| formula | space group | method | remark | result |
|---|---|---|---|---|
| NaPdPS4 | I4/mcm | r2SCAN with spin–orbit coupling | The undoped crystal's own electrons and holes change the coefficient by 10 μV/K or more up to 10¹⁸ per cm³ at 900 K, and the second set's often at heavier doping and lower temperature too. Those values hang on the gap, and on giving electrons and holes the same relaxation time. r2SCAN usually makes a gap too narrow. HSE06 gives these bands a gap of 2.25 eV | intrinsic Seebeck coefficient along the a axis at 900 K -387 uV/K; undoped c-axis Seebeck coefficient at 900 K -506 uV/K |
| Ga2SeS2 | Imm2 | HSE06 with spin–orbit coupling | - | intrinsic Seebeck coefficient along the a axis at 900 K -117 uV/K; Seebeck coefficient Sb of the undoped material at 900 K -878 uV/K; undoped c-axis Seebeck coefficient at 900 K -903 uV/K |